DFT results

AlAg<sub>2</sub>CaS<sub>4</sub> (I-42m, tetragonal); DFT-r2SCAN; small-sphere absorption in water over the 400–700 nm range: 6.3 μm²/μm³; small-sphere absorption in water over the 700–1350 nm range: 10 μm²/μm³
Pd<sub>3</sub>As<sub>2</sub>O<sub>8</sub> (P-1, triclinic); DFT-r2SCAN; electron effective mass m*: 2.00 m_e
Ag7Zn2InSb2 (Cmmm); DFT-r2SCAN; magnitude of C<sub>Q</sub>(In): 21.4 MHz; maximum indium nuclear quadrupole resonance (NQR) frequency: 3.49 MHz; electric field gradient V<sub>zz</sub> at Sb: -2.92 ×10²¹ V/m²; η<sub>Q</sub>(Sb): 0.01; magnitude of C<sub>Q</sub>(Sb): 38.4 MHz; maximum antimony nuclear quadrupole resonance (NQR) frequency: 11.5 MHz
NbSe<sub>2</sub>Br<sub>2</sub> (P-1, triclinic); r2SCAN+rVV10; NN Se–Se separation: 2.28 Å; minimum Nb–Se interatomic distance: 2.61 Å; minimum Nb–Br interatomic distance: 2.76 Å
CuYCaS<sub>3</sub> (Cmcm, orthorhombic); DFT-r2SCAN; mean atoms-in-molecules (AIM) basin volume for Ca: 13.9 Å3; mean atoms-in-molecules (AIM) basin volume for Y: 14.0 Å3; mean atoms-in-molecules (AIM) basin volume for Cu: 13.1 Å3; mean atoms-in-molecules (AIM) basin volume for S: 27.6 Å3
AlZn<sub>2</sub>Te<sub>4</sub> (P-42m, tetragonal); r2SCAN+rVV10; color coordinate L*: 48; CIELAB a*: -2; colour coordinate b*: -13; C* (CIELAB color): 13
ZnSb (P-1, triclinic); r2SCAN+rVV10; interband ε<sub>2</sub> at 0.5 eV: 11; interband ε<sub>2</sub> at 0.75 eV: 9.8; interband ε<sub>2</sub> at 1 eV: 9.3; interband ε<sub>2</sub> at 1.25 eV: 11; interband ε<sub>2</sub> at 1.5 eV: 16; interband ε<sub>2</sub> at 2 eV: 16
VU<sub>3</sub>K<sub>3</sub>Se<sub>8</sub> (R-3m, rhombohedral); r2SCAN+rVV10; magnetisation μ<sub>0M</sub>: 0.26 T; electron spin polarisation at ε<sub>F</sub>: 100 %
Ni3P (I-4); DFT-r2SCAN; ε<sub>1</sub> at 633 nm: -1.3; imaginary part of the dielectric function at 633 nm: 19
TlNiF6 (P-1); r2SCAN+U; volume per atom: 13 Å³/atom
SrCoRuAs2 (I-4m2); DFT-r2SCAN; ρλ along the worst axis: 38.7 ×10⁻¹⁶ Ω m²
C<sub>15</sub>H<sub>16</sub>BrNO<sub>5</sub> (P-1, triclinic); r2SCAN+rVV10; splitting of the top two valence bands: 0.22 eV
C<sub>11</sub>H<sub>12</sub>F<sub>2</sub>N<sub>4</sub>O<sub>3</sub> (P2<sub>1</sub>, monoclinic); r2SCAN+rVV10; C 2p electron count per atom (filled states): 2.4; DOS-weighted average of E − E<sub>VBM</sub> over occupied C 2p states: -6.10 eV; H 1s electron count per atom (filled states): 0.6; DOS-weighted average of E − E<sub>VBM</sub> over occupied H 1s states: -6.51 eV; O 2p electron count per atom (filled states): 4.6; DOS-weighted average of E − E<sub>VBM</sub> over occupied O 2p states: -4.54 eV
PaCu4Si3 (P4/mmm); DFT-r2SCAN; Pa 6d partial density of states at the Fermi level per eV per Pa atom: 0.28; Pa 5f partial density of states at the Fermi level per eV per Pa atom: 2.12; Cu 3d partial density of states at the Fermi level per eV per Cu atom: 0.11; Si 3p partial density of states at the Fermi level per eV per Si atom: 0.24
GaHf<sub>4</sub>P (P4/mcc, tetragonal); DFT-r2SCAN; theoretical band gap E<sub>g</sub>: 0.0 eV
AuAgCu<sub>2</sub>Pd (C2/m, monoclinic); DFT-r2SCAN; ε<sub>1</sub> at 633 nm: -8.8; imaginary part of the dielectric function at 633 nm: 13